Calculated properties

Crystal	Symmetry	Theory	Absorption cross section per unit volume of a small sphere in water from 400 to 700 nm [μm²/μm³]	Absorption cross section per unit volume of a small sphere in water from 700 to 1350 nm [μm²/μm³]
hexagonal Al6IrSi2	P-62m	DFT (r2SCAN)	6.8	3.8
hexagonal Zn3Cu3Ni2	P-62m	DFT (r2SCAN)	19	4.8
tetragonal PdRh4Y5	P4/mmm	DFT (r2SCAN)	25	6.1
orthorhombic Cu2YCa	Amm2	DFT (r2SCAN)	35	4.3
hexagonal Al3AgCa3Si2	P-62m	DFT (r2SCAN)	13	3.5
rhombohedral AlCr2V2	R-3m	DFT (r2SCAN)	8.0	5.1
TiNi4Ga3	P4/mmm	DFT (r2SCAN)	13	7.1
tetragonal ZnPd2Mo	P4/mmm	DFT (r2SCAN)	11	3.8
MgRh3	I4/mmm	DFT (r2SCAN)	9.6	2.8
rhombohedral InAu4Mg2Y	R-3m	DFT (r2SCAN)	15	3.7
hexagonal AlNb4GeC2	P-6m2	DFT (r2SCAN)	12	5.3
monoclinic RhSc3Si3	C2/m	DFT (r2SCAN)	14	7.1
Sr2Ag3AuIn4	P-4m2	DFT (r2SCAN)	32	4.0
La4GeAs2Te	P2/m	r2SCAN+rVV10	13	7.3
K3Ag	Fm-3m	DFT (r2SCAN)	83	6.7
orthorhombic AlAu3Ca4	Pmm2	DFT (r2SCAN)	37	6.2